formula  space group  system  method  result
sulvanite-type copper tantalum sulfide  P-43m, no. 215  Cu-site Tb  r²SCAN with HSE06 band edges  ZPL (e⁻ capture at q = +2) 1.72 eV; E$_{rel}$ (e⁻ capture at q = +2) 0.16 eV; ⟨ħω⟩ (e⁻ capture, initial q = +2) 29 meV; lower limit of the Huang-Rhys parameter for electron capture at q = +2 5.5; configuration-coordinate crossing-point barrier for electron capture by the +2 charge state 3.80 eV; peak emission energy E$_{em}$ for electron capture at charge +2 (if radiative) 1.56 eV
SrMg$_2$Sb$_2$  P$\bar{3}$m1, trigonal  C-on-Sb substitution (C$_{Sb}$)  r²SCAN+rVV10 with HSE06 band edges  (0/1−) acceptor level above the valence band 0.04 eV; (0/1−) acceptor level below the conduction band 1.47 eV